Simulation summary

compound  functional  result
gas-phase formation of Nb(NH2)2Cl3 and HCl from Nb(NH2)Cl4 and NH3 by protonolysis  ωB97X-D3(BJ)  length of the reacting Nb–Cl bond in the first reactant 2.27 Å; Mayer's bond order for the reacting niobium-chlorine bond in the first-listed reactant 1.09; Nb partial charge in the first reactant (Hirshfeld scheme) 0.77 e; internuclear distance of the reacting H–N bond in the second reactant 1.01 Å; MBO of the reacting H–N bond in reactant 2 1.00
the gas-phase insertion Nb(CH3)3Cl2 + SiF2 → Nb(SiClF2)(CH3)3Cl  ωB97X-D3(BJ)  length of the reacting Nb–Cl bond in the first reactant 2.32 Å; Mayer's bond order for the reacting niobium-chlorine bond in the first-listed reactant 1.15; Nb partial charge in the first reactant (Hirshfeld scheme) 0.79 e